DFT results

compound	case	method	remark	effective phonon energy (charge +1, along the +1/0 configuration coordinate) [meV]	Huang Rhys factor (charge 0, from the geometry of charge +1)	effective phonon energy (charge 0, along the +1/0 configuration coordinate) [meV]	emission width at 0 K (electron capture at charge +1) [eV]
fluorite calcium fluoride	calcium-site vacancy, μ$_{tot}$(q = +1) = 1 μB, μ$_{tot}$(q = 0) = 0 μB	HISS	one vibration describes it poorly; such values missed their lab check	43	110	33	0.99